Computed values

- trigonal InB2P3 (P3m1, trigonal): r2SCAN+D3(BJ) density of states within about 0.2 eV of the Fermi level 0.197 states/eV per atom
- orthorhombic PbGe2 (Imm2, orthorhombic): HSE06 density of states within about 0.2 eV of the Fermi level 0.068 states/eV per atom
- KMnSe2 (I-4m2): optB88-vdW density of states within about 0.2 eV of the Fermi level 0.427 states/eV per atom, mean Fermi velocity 3.358 10⁵ m/s, spin polarisation near the Fermi level 99.99 %, largest spin moment on one atom 3.684 μB
- AgYSn2 (P4/mmm), on the lattice of MgYSn2: PBEsol density of states within about 0.2 eV of the Fermi level 0.460 states/eV per atom
- tetragonal Y4Sc (I4/m, tetragonal): r2SCAN+SOC density of states within about 0.2 eV of the Fermi level 1.713 states/eV per atom
- rhombohedral Au4SiP (R-3m, rhombohedral): TM density of states within about 0.2 eV of the Fermi level 0.388 states/eV per atom
- hexagonal Zr3Cu2AuAl3 (P-62m, hexagonal): LDA density of states within about 0.2 eV of the Fermi level 0.386 states/eV per atom
- LuCuSi (P63mc): r2SCAN+SOC density of states within about 0.2 eV of the Fermi level 0.180 states/eV per atom
- trigonal NiCu2 (P-3m1, trigonal): r²SCAN density of states within about 0.2 eV of the Fermi level 0.573 states/eV per atom, mean Fermi velocity 4.928 10⁵ m/s, Drude plasma energy (mean over directions) 6.134 eV, Drude plasma energy (in the basal plane) 6.279 eV, Drude plasma energy (along c) 5.833 eV, resistivity times mean free path, ρλ (mean over directions) 7.173 10⁻¹⁶ Ω m²
- FeS (P63/mmc): r²SCAN density of states within about 0.2 eV of the Fermi level 0.816 states/eV per atom
- orthorhombic VRh2Ag (Ama2, orthorhombic): PBEsol density of states within about 0.2 eV of the Fermi level 0.636 states/eV per atom, shear modulus (Hill average) 84.29 GPa, Young's modulus (Hill average) 224.6 GPa, Poisson's ratio (Hill average) 0.333, longitudinal speed of sound in a polycrystal 5.567 km/s, transverse speed of sound in a polycrystal 2.789 km/s
- rhombohedral SrMgAuGa (R3m, rhombohedral): rVV10 density of states within about 0.2 eV of the Fermi level 0.689 states/eV per atom